DFT results

Formula, Symmetry, Case, Method, Remark, Result
(1 1 0) Ba5Ca surface, P4/mmm, 10.3 Å film, r2SCAN meta-GGA, -, D(E) averaged from about 0.2 eV below to about 0.2 eV above EF 1.439 states/eV per atom
Pt3Ge2, Cmcm, "As_Ge (7-fold site), 1 in 12", DFT (PBEsol), -, D(E) averaged from about 0.4 eV below to about 0.4 eV above EF 0.391 states/eV per atom
kesterite copper zinc germanium sulfide, -, "Mo_Zn, 1 in 4", r2SCAN+D3(BJ)-ATM, -, substitutional energy 2.37 eV
SrCo2Ga2, I4/mmm, -, SevenNet-0 (machine-learned potential), without LO-TO splitting, highest phonon wavenumber at q = 0 (without LO–TO splitting) 267 1/cm
Cs4Mg2Pb2As3P, Fmm2, -, DFT (PBEsol), -, theoretical E_gap 0.00 eV
(0 1 0) CaNi2P4 surface, Fddd, 11.5 Å film, HISS, doubtful: it includes the strain energy of another functional's geometry, specific surface energy 0.99 J/m²
(0 1 0) AgHg2InS4 surface, Cm, 8.2 Å film, MS-PBEl, -, conduction band minimum below the vacuum level 4.09 eV
BeCd3Se4, P-43m, -, r2SCAN-L, -, V/N 25.7 A^3/atom
TiPSe4, P2/m, -, HSE06+D3(BJ), -, theoretical E_gap 0.00 eV
Hf2Fe2IrRhIn2, P-4m2, -, N12, -, D(E) averaged from about 0.4 eV below to about 0.4 eV above EF 0.401 states/eV per atom
Rb2AgVSe4, Fddd, "W_V, 1 in 4", r2SCAN+D3(BJ)-ATM, -, net spin magnetisation per cell 1 μB; largest on-site spin moment 1.011 μB
delafossite silver indium oxide, -, "Au_In, 1 in 7", SevenNet-0+D3(BJ) (machine-learned potential), -, substitutional energy 4.63 eV
SnGe9, I-4m2, "V_Ge× (site 5 of 5), 30-atom cell, Ge-rich", MS2, doubtful: it includes the strain energy of another functional's geometry, formation energy 1.86 eV
(1 0 0) GaMoO4F surface, P4/nmm, 16.9 Å film, HSE06 hybrid DFT, -, theoretical E_gap 4.51 eV
Ag6SiSO8, I4_1/amd, "Pb_Ag (4-fold site), 1 in 12", rev-vdW-DF2, -, theoretical HOMO-LUMO energy gap ΔEHL 0.000 eV
CoCu6, R-3m, -, BEEF-vdW, -, theoretical E_gap 0.00 eV